DFT results

With DD-PBE0 on HSE06 geometries, we obtain for a V_O-Cl_O pair in monoclinic ZrO₂ (charge +2, spin 1/2, on the O site with 3 Zr at a mean 2.09 Å and the O site with 3 Zr at a mean 2.09 Å, about C1 symmetry, nucleus: Zr with 6 O at 2.03 to 2.28 Å, 3.48 Å from the atom with the most spin) (remark: not checked against measurements) a quadrupole interaction constant eQV_zz/h for zirconium-91 of -56.3 MHz.
With r²SCAN on HSE06 geometries, we obtain for a V_O-W_Hf pair in HfZrO₄ (#7) (polar orthorhombic phase, Hf and Zr in alternate (001) planes, charge +3, spin 1/2, on the O site with 2 Hf and 2 Zr at a mean 2.19 Å, about C1 symmetry, nucleus: Zr with 7 O at 2.03 to 2.32 Å, 3.4 Å from the atom with the most spin) (remark: not checked against measurements; the sign means little, as η is near 1) a quadrupole interaction constant eQV_zz/h for zirconium-91 of 28.0 MHz.